Computed values

r2SCAN meta-GGA predicts that In substituting for Si in BaUSi2O8 (Cmcm) (1 in 4) has a substitutional energy of 7.29 eV.
OFR2 gives Pt substituting for Cu in CaScCuSe3 (Cmcm) (1 in 6) (remark: doubtful: it includes the strain energy of another functional's geometry) a substitutional energy of 0.99 eV.
SevenNet-0 (machine-learned potential) predicts that Eu substituting for Ba in BaSi2 (P6/mmm) (1 in 12) has a substitutional energy of -0.11 eV.
DFT (PBEsol) predicts that a Si-for-Al substitution (Si(Al)) (site 2 of 4) in Ga2Al4AsSb5 (No. 156) (1 of 16 replaced) has a substitutional energy of 1.19 eV.
HSE06 hybrid DFT predicts that a Mn-for-Sc substitution (Mn(Sc)) in AlB2-type scandium diboride (1 of 8 replaced) (remark: doubtful: it includes the strain energy of another functional's geometry) has a substitutional energy of 2.21 eV.
OFR2 predicts that a Pb-for-In substitution (Pb(In)) in Y-Ru-In compound Y3Ru2In (No. 123) (1 of 4 replaced) (remark: doubtful: it includes the strain energy of another functional's geometry) has a substitutional energy of 0.07 eV.
HSE06 hybrid DFT gives a Gd-for-Ba substitution (Gd(Ba)) in Ruddlesden-Popper Ba2ZrO4 (No. 139) (1 of 10 replaced) (remark: doubtful: it includes the strain energy of another functional's geometry) a substitutional energy of 1.25 eV.
DFT-LDA gives a Se-for-S substitution (Se(S)) in Ag4TeO4S (No. 198) (1 of 4 replaced) (remark: doubtful: it includes the strain energy of another functional's geometry) a substitutional energy of 3.46 eV.
r2SCAN+rVV10+SOC gives a Hf-for-Nb substitution (Hf(Nb)) (next to 3 C and 3 N) in Nb2MoCN2 (No. 156) (1 of 8 replaced) a substitutional energy of 0.00 eV.
DFT-LDA gives Cr substituting for Mo in MoNiP (Pnma) (1 in 8) (remark: doubtful: it includes the strain energy of another functional's geometry) a substitutional energy of 0.37 eV.
r2SCAN meta-GGA predicts that an In-for-Cd substitution (In(Cd)) (next to 2 S and 2 Se) in Cd5ZnS4Se2 (No. 25) (1 of 20 replaced) has a substitutional energy of 0.95 eV.
r2SCAN meta-GGA gives a Cu-for-Fe substitution (Cu(Fe)) in Hf-Fe-Zn compound Hf2Fe2Zn (No. 127) (1 of 12 replaced) (remark: doubtful: it includes the strain energy of another functional's geometry) a substitutional energy of -0.21 eV.
r2SCAN+rVV10 gives Mg substituting for In (site 1 of 8) in In2PAs (Cm) (1 in 16) (remark: doubtful: it includes the strain energy of another functional's geometry) a substitutional energy of 0.21 eV.
DFT (PBEsol) predicts that a Bi-for-Cu substitution (Bi(Cu)) in 2H delafossite YCuO2 (1 of 8 replaced) has a substitutional energy of 1.58 eV.
DFT (PBEsol) predicts that Zn-site B in ZnHgCd$_{2}$Te$_{4}$ (Amm2, #38) (substitution level 1/4) (remark: doubtful) has a substitutional energy of 3.02 eV.
N12 predicts that a Cu-for-Zn substitution (Cu(Zn)) (site 2 of 2) in Pd-Zn-Bi compound Pd12Zn3Bi (No. 123) (1 of 6 replaced) (remark: doubtful: it includes the strain energy of another functional's geometry) has a substitutional energy of 1.07 eV.
HSE06 hybrid DFT gives a Bi-for-Si substitution (Bi(Si)) in Ir3Si (iridium silicide) (No. 140) (1 of 8 replaced) a substitutional energy of 4.23 eV.
DFT (PBEsol) gives an As-for-O substitution (As(O)) (2-fold site) in ZnWO4 (zinc tungstate) (No. 13) (1 of 16 replaced) a substitutional energy of 5.99 eV.
HSE06 hybrid DFT gives a S-for-C substitution (S(C)) (site 1 of 2) in Si6C (No. 160) (1 of 8 replaced) (remark: doubtful: it includes the strain energy of another functional's geometry) a substitutional energy of -2.59 eV.
r2SCAN+D3(BJ)-ATM gives Zn substituting for Ga in CaPd2Ga3 (P6/mmm) (1 in 18) (remark: doubtful: it includes the strain energy of another functional's geometry) a substitutional energy of 0.16 eV.
r2SCAN+D3(BJ)-ATM gives S substituting for Se (site 2 of 2) in Ba4Se2IBr (P2/m) (1 in 8) a substitutional energy of -0.25 eV.
r2SCAN+rVV10 predicts that Nb substituting for Ta in TaNi6Zn (P4/mmm) (1 in 4) (remark: doubtful: it includes the strain energy of another functional's geometry) has a substitutional energy of 0.29 eV.
DFT (PBEsol) gives a Sc-for-Ca substitution (Sc(Ca)) in CaMgSb (calcium magnesium antimonide) (No. 139) (1 of 18 replaced) a substitutional energy of 0.44 eV.
DFT (PBEsol) predicts that Rb substituting for Ba in Ba2BiTaO6 (C2/m) (1 in 8) has a substitutional energy of 3.34 eV.